{"compound": "(V_O + 2H) defect near the interface of SiO₂ on the polar surfaces of GaN", "system": "0.7 Å into amorphous SiO₂ from interface 1 (Ga face, (0001), of GaN)", "method": "HSE06", "remark": "one site in one model; a metastable level; the passivant doesn't stay bonded at the defect; this method missed its lab check", "(+4/+3) charge transition level above the VBM of GaN [eV]": 1.90}
{"compound": "clean TiN(100) surface", "system": "ordered monolayer of the carboxylic acid C7H5F9O2 (R-COOH → RCOO* + ½ H2, R = 1H,1H,2H,2H-perfluorohexyl), 3.2 molecules per square nanometre, with 2 in the computational cell", "method": "rev-vdW-DF2", "remark": "not checked against measurements", "energy of reaction per attached molecule starting from the unfunctionalised substrate and the gas (negative if downhill) [eV]": -2.60, "energy change per unit area on reaction of the gas with the uncoated surface (negative if energy is released) [eV/nm²]": -8.3, "φ (uncoated substrate) [eV]": 3.19}
{"compound": "clean GaP(110)", "system": "etch step NF3(g) → F (on 1 Ga) + NF2 (on 1 P) (NF3 breaking its N-F bond), A = 1.25 nm² per surface cell", "method": "rev-vdW-DF2//r2SCAN+rVV10", "remark": "not checked against measurements", "adsorption energy before reaction (negative if bound) [eV]": -0.16, "energy change from the separated reactants to the product [eV]": -2.20}
{"compound": "BP (space group F-43m) doped with 6.7×10²⁰ cm⁻³ Se occupying 1.56% of the P sublattice", "system": "non-SOC calculation, ordered array of neutral impurities, host at its undoped r2SCAN lattice constants", "method": "HSE06 on r2SCAN geometries", "remark": "this method missed its lab check", "electron effective mass from the plasma frequency (undoped host, rigid bands, same n) [m_e]": 0.371, "unscreened free-carrier plasma energy from rigid filling of the undoped host's conduction bands to the same electron concentration [eV]": 1.58}
{"compound": "substitutional As on the Se site in freestanding 1T-HfSe₂ monolayer", "method": "dielectric-dependent range-separated hybrid r2SCAN", "remark": "a charge is only barely stable", "lowest-energy charge state for a mid-gap Fermi level [e]": -1, "highest accessible stable charge state q [e]": 2, "q_min (stable charge states) [e]": -1}
{"compound": "Hf in place of one Si atom 5.4 Å below the Si-terminated C49-TiSi2(021) surface", "system": "axes a < c < b", "method": "rev-vdW-DF2", "remark": "the real surface would probably be partly covered by its own adatoms", "perpendicular height of hafnium measured from the outermost atoms of the clean surface [Å]": -5.67, "Hf off-centering distance [Å]": 0.67, "shortest Hf–Si distance [Å]": 2.70, "shortest Hf–Ti distance [Å]": 2.71, "Bader net atomic charge Q(Hf) [e]": 0.78, "maximum host-atom displacement [Å]": 0.30}
{"compound": "amorphous In-Ga-Zn oxide (In:Ga:Zn = 10:1:1)", "system": "In atom (bonded to 6 O; 3.65 Å from the defect) at interstitial H (charge -1; as a hydroxyl; nearest metals In at 2.7 Å, In at 2.8 Å, Zn at 2.9 Å, In at 3.2 Å and In at 3.3 Å)", "method": "LAK on r2SCAN geometries", "remark": "such values missed their lab check, which had only other elements; a learned potential made the glass; it may ionize in a larger cell; metals trap two of the electrons, and in HSE06 such forms are almost never as stable as charge +1", "¹¹⁵In quadrupole coupling C_Q (eQV_zz/h) [MHz]": 275}
{"compound": "Al2SbAs", "space_group": "P-4m2", "system": "O on Sb's site, an ordered alloy, with the pure elements as reservoirs", "method": "rev-vdW-DF2 with HSE06 band edges", "remark": "not checked against measurements", "defect formation energy with E_F halfway between the VBM and CBM [eV]": -2.82, "defect charge state q (E_F at midgap) [e]": -1}
{"compound": "InGaZnO₄", "space_group": "P2/m, monoclinic", "system": "Sn–Zn defect pair (SnGa–ZnGa), Ga and Zn ordered in rows, charge +1, spin 1/2, about C1 symmetry, nucleus: Ga with 5 O at 1.85 to 2.15 Å, 1.94 Å from the atom with the most spin", "method": "r2SCAN on HSE06 geometries", "remark": "the isotropic part lacks core polarization; in a test radical the isotropic part was over 25% off the all-electron value", "Fermi contact term for ⁶⁹Ga [MHz]": -59.2, "anisotropic part (A∥ − a_iso)/2 of the ⁶⁹Ga hyperfine interaction [MHz]": -0.97}
{"compound": "HfZrO₄", "space_group": "Pc, monoclinic", "system": "F–Ta defect pair (FO–TaHf), polar orthorhombic phase, Hf and Zr in alternate (001) planes, charge -1, spin 1/2, on the O site with 2 Hf and 2 Zr at a mean 2.19 Å, about C1 symmetry, nucleus: Zr with 6 O at 1.99 to 2.29 Å and 1 F at 2.33 Å, 3.88 Å from the atom with the most spin", "method": "DD-PBE0 on HSE06 geometries", "remark": "not checked against measurements; this charge is never the stable one", "⁹¹Zr nuclear quadrupole coupling constant (NQCC) [MHz]": 26.0}
{"compound": "bare (0001)-oriented Ru", "system": "band of the antisymmetric C-H stretch of CH3 bonded to C (4 modes per cell) at the reacting site before the step ZnEt* → Zn* + Et* (earlier: ZnEt2 dissociates at its bond to Et), A_cell = 1.0 nm²", "method": "rev-vdW-DF2", "average length of the stretching bonds [Å]": 1.103}
{"compound": "Si-rich hydrogenated amorphous silicon nitride (a-SiN:H, 13 at.% H, Si₅₂N₅₆H₁₆ supercell)", "system": "reaction Si-Si + HCl → Si-Cl + H-Si of one molecule with one Si-Si bond, at one 2.43 Å bond picked for a low transition state, with the attacked Si bonded to 1 H, 2 N and 1 Si, and the leaving Si to 3 N and 1 Si at angles of 91°, 98° and 145° to the bond", "method": "PBE0-D3(BJ) on r2SCAN+rVV10 geometries", "remark": "the same calculation in r2SCAN+rVV10 missed its lab check on reaction energies; the glass is a bond-switching model", "E(product) − E(empty glass) − E(free molecule) [eV]": -0.44}
{"compound": "Cu", "space_group": "Fm3̄m, cubic", "system": "fully relaxed (001)[110] shear deformation", "method": "r2SCAN", "remark": "past the first instability in r2SCAN", "strain along the plane normal under 14% shear [%]": 4.5}
{"compound": "3C-SiC:Tl (F-43m, 1.56% of C sites, [Tl] = 7.6×10²⁰ cm⁻³)", "system": "non-SOC calculation, ordered array of neutral impurities, host at its undoped r2SCAN lattice constants", "method": "r2SCAN", "remark": "not checked against measurements", "calculated undoped host band gap [eV]": 1.720}
{"compound": "Ag", "space_group": "Fm3̄m, cubic", "system": "vacancy-assisted Bi migration, Ag-site substitutional–vacancy pair, vacancy also on the Ag site", "method": "PBEsol on r2SCAN geometries", "remark": "the same calculation in r2SCAN missed its lab check on differences between solutes", "activation energy for diffusion including vacancy formation, thermal equilibrium vacancies [eV]": 1.54, "Q at fixed vacancy concentration [eV]": 0.55}
{"compound": "Ge(100)-(2×1) with one OH and one H coadsorbed on each dimer in a non-alternating arrangement along the row", "system": "adsorbed product of the step O-H* + Sn(NMe2)4 → O-Sn(NMe2)3* + HNMe2, areal coverage of 0.78 per square nanometer", "method": "r2SCAN on r2SCAN+rVV10 geometries", "remark": "the product may have lower forms", "change in vacuum level on adsorption (after minus before) [eV]": -0.55}
{"compound": "substitutional Al on the Zr site with a paired O vacancy at the 180° domain boundary on the (010) plane in polar Pca2₁ ZrO₂", "system": "tetragonal distortion in antiphase across a Pbca-like boundary, polar layers not offset, net charge +1, pair at nonpolar parent coordinates (0, 0, 0) and (-0.25, -0.25, -0.25), O site of coordination number 3, 54 Å² of boundary per pair", "method": "LDA on r2SCAN+rVV10 geometries", "remark": "not checked against measurements; the defect partly reverses its neighbours; the defect changes its form as the wall passes; a layer can be half reversed, so the wall's places are only nominal; a lower form, in which an atom hops or much of the host moves, isn't counted; uncorrected for its images' field, which can attract the wall", "defect binding energy at the domain wall, where positive values favor binding [eV]": -0.072}
{"compound": "sinoite (Si₂N₂O)", "system": "P–P defect pair (PSi–PSi), charge +1, spin 1/2, about C1 symmetry, nucleus: N with 1 P at 1.66 Å and 2 Si at 1.75 to 1.76 Å, 4.69 Å from the atom with the most spin", "method": "DD-PBE0 on HSE06 geometries", "remark": "this charge is never the stable one", "a_iso(¹⁴N) [MHz]": 4.19, "¹⁴N dipolar HFCC A_dip (A∥ = A_iso + 2A_dip) [MHz]": 1.24, "¹⁴N nuclear quadrupole coupling constant [MHz]": -3.13, "spin density integrated over the atom's Voronoi cell [electrons]": 0.020}
{"compound": "gaseous SnEtCl2", "system": "name: dichloro(ethyl)tin", "method": "binary-encounter-Bethe (BEB) theory on G0W0 levels//ωB97X-D3(BJ)", "remark": "not checked against measurements", "total ionization cross section at an incident electron energy of 70 eV [Å²]": 17.1, "total ionization cross section at an incident electron energy of 100 eV [Å²]": 16.2, "total ionization cross section at an incident electron energy of 200 eV [Å²]": 12.3, "total ionization cross section at an incident electron energy of 500 eV [Å²]": 6.95, "total ionization cross section at an incident electron energy of 1000 eV [Å²]": 4.15}
{"compound": "fluorite CeO₂", "system": "Pt substitutional on Ce (PtCe)", "method": "HSE06", "remark": "a further charge may be stable", "highest stable charge q [e]": 6, "q_min (lowest stable charge state) [e]": -2}
{"compound": "a-SiO₂ with 2.1 OSiMe3/nm² and 2.1 OH/nm²", "system": "O atom (in C2HF3O2; bonded to C, and to Si of the surface) of reacted CF3COOH (turned into C3H4F3O2 (with CH3 from the slab, on Si)), areal coverage of 0.69 per square nanometer", "method": "r2SCAN+rVV10", "remark": "one small patch, and a learned potential made the glass; the surface is metastable, as it has a lower form; other products may be lower", "length of the O–C bond [Å]": 1.40, "O–Si(surf) bond length [Å]": 1.66, "perpendicular height above the outermost heavy atom of the adsorbate-free substrate [Å]": -0.2}
{"compound": "4H-SiC", "system": "Mg–P defect pair (MgSi–PSi), lowest-energy configuration for each charge state", "method": "DD-r2SCAN", "remark": "not checked against measurements", "relaxation volume for q = -1, E_F at the VBM [Å3]": 4.9, "defect relaxation volume in charge state -1 at E_F = E_CBM [Å3]": 4.4, "dE_f/dε_∥ ((001) biaxial strain, tension positive, charge state -1, E_F = E_VBM) [meV/%]": -122, "rate of change of the formation energy with uniaxial-stress tensile strain along [100], q = -1, Fermi energy at the valence band edge, lowest value over orientations [meV/%]": -63, "formation energy change per unit tensile strain under [100] uniaxial stress, highest value over orientations, q = -1, E_F at the valence band maximum [meV/%]": -42}
{"compound": "CdSe", "space_group": "P63mc", "system": "wurtzite structure, in shear on (0001) along [2-1-10], other stresses relaxed", "method": "RPBE", "true shear stress τ at γ = 1.4% [GPa]": 0.18, "true shear stress τ at γ = 3.5% [GPa]": 0.44, "true shear stress τ at γ = 7% [GPa]": 0.87, "true shear stress τ at γ = 10.5% [GPa]": 1.27, "true shear stress τ at γ = 14% [GPa]": 1.64, "true shear stress τ at γ = 17.5% [GPa]": 1.96}
{"compound": "gas-phase formation of SiH₂Br₂ and HBr from SiHBr₃ and H₂ by protonolysis", "method": "transition-state theory with Eckart tunneling on PW6B95-D3(BJ)//ωB97X-D3(BJ)", "remark": "the same calculation in ωB97M-V missed its lab check on rates", "decadic logarithm of the reaction rate constant in cm³ per molecule per second at 100 °C in the high-pressure limit": -42.1, "decadic logarithm of the reaction rate constant in cm³ per molecule per second at 200 °C in the high-pressure limit": -35.6, "decadic logarithm of the reaction rate constant in cm³ per molecule per second at 300 °C in the high-pressure limit": -31.4, "decadic logarithm of the reaction rate constant in cm³ per molecule per second at 400 °C in the high-pressure limit": -28.4}
{"compound": "Co(0001) (clean surface)", "system": "ordered monolayer of the thiol C18H38S (R-SH → RS* + ½ H2, R = octadecyl), 4.76 molecules per square nanometre, with 1 in the computational cell", "method": "rev-vdW-DF2", "remark": "this kind of calculation missed its lab check; such changes were mostly too negative", "ΔΦ [eV]": -1.86}
{"compound": "MgO", "space_group": "Fm-3m", "system": "F on O's site next to F on O's site, charge +1, spin 1/2, about D2h symmetry, nucleus: Mg with 5 O at 2.04 to 2.10 Å and 1 F at 2.19 Å, 3.09 Å from the atom with the most spin, mean of 4 alike", "method": "HSE06", "remark": "this charge is never the stable one", "²⁵Mg nuclear quadrupole coupling constant [MHz]": 5.24, "asymmetry parameter of the electric-field-gradient (EFG) tensor": 0.07, "spin density integrated over the atom's Voronoi cell [electrons]": 0.020, "site-projected net spin of s character (PAW sphere) [electrons]": 0.004, "p-orbital spin population in the atom's PAW sphere [electrons]": 0.001}
{"compound": "gaseous SbH2(iPr)", "system": "name: dihydrido(isopropyl)antimony", "method": "G0W0@ωB97X-D3(BJ)//ωB97X-D3(BJ)", "remark": "not checked against measurements", "binding energy of the occupied level numbered 2 from the HOMO, degenerate sets counted once [eV]": 10.6, "binding energy of the occupied level numbered 3 from the HOMO, degenerate sets counted once [eV]": 11.8, "binding energy of the occupied level numbered 4 from the HOMO, degenerate sets counted once [eV]": 12.4, "binding energy of the occupied level numbered 5 from the HOMO, degenerate sets counted once [eV]": 13.8, "binding energy of the occupied level numbered 6 from the HOMO, degenerate sets counted once [eV]": 14.3, "binding energy of the occupied level numbered 7 from the HOMO, degenerate sets counted once [eV]": 14.9}
{"compound": "zinc-blende ZnSe", "space_group": "F4̄3m, cubic", "system": "Re substitutional on Zn (ReZn)", "method": "r2SCAN with HSE06 band edges", "remark": "spin-orbit coupling matters here, and is left out; less sure for a partly filled d or f shell; the host's gap may be too narrow", "(1+/2+) level relative to the valence band maximum [eV]": 0.54, "(1+/2+) level's depth below the conduction band minimum [eV]": 1.88, "(0/1+) level relative to the valence band maximum [eV]": 1.67, "(0/1+) level's depth below the conduction band minimum [eV]": 0.75}
{"compound": "Si(001)-2×1 surface without adsorbates", "system": "band of the antisymmetric Sn-H stretch of SnH3 bonded to Ge (one mode per cell) at the reacting site after the step SnH4(g) → SnH3* + H* (at neighbouring atoms of two dimers in one row (bare Ge and bare Ge)), A_cell = 2.4 nm²", "method": "rev-vdW-DF2", "remark": "the product may have lower forms", "ν̃_harm [cm⁻¹]": 1858}
{"compound": "non-crystalline In-Zn oxide of metal composition In:Zn = 1:1", "system": "O atom (bonded to 2 In and 2 Zn; 3.53 Å from the defect) at an O vacancy holding one H (charge +1; as H on metal; the missing O was bonded to 1 In and 3 Zn; nearest metals In at 1.8 Å, Zn at 2.1 Å, Zn at 2.3 Å, Zn at 3.1 Å and Zn at 3.3 Å)", "method": "r2SCAN", "remark": "not checked against measurements; a learned potential made the glass; includes a lasting rearrangement of the glass; without the cell's charged background, about 0.2 eV higher per unit of positive charge; with the core hole its sign may differ", "O 1s BE shift (initial state only) vs. mean O BE of the defect-free film [eV]": 0.65, "initial-state oxygen 1s core-electron binding energy minus that of the same atom without the defect [eV]": 0.23}
{"compound": "w-AlN", "system": "Sc–N defect pair (Sc_Al–Nᵢ), charge 0, spin 1/2, about Cs symmetry, nucleus: Sc with 6 N at 2.03 to 2.78 Å, part of the defect, 2.08 Å from the atom with the most spin", "method": "DD-PBE0 on HSE06 geometries", "spin density integrated over the atom's Voronoi cell [electrons]": -0.011}
{"compound": "the transition state of the gas-phase oxidative addition Pt(CH2CHCH2)2 + HBr → PtH(CH2CHCH2)2Br", "system": "singlet path", "method": "ωB97X-D3(BJ)", "absolute value of the imaginary frequency [cm⁻¹]": 502, "total Hirshfeld charge of the reactant 1 fragment [e]": 0.31}